Computed values

Calculations on orthorhombic VNbO2Se2 in Cmmm, orthorhombic with MACE-MPA-0 (machine-learned potential) yield a volume per atom of 17.0 Å3/atom.

Calculations on orthorhombic PbGeS2 in Pmc2_1, orthorhombic with rev-vdW-DF2 yield a volume per atom of 23.3 Å3/atom.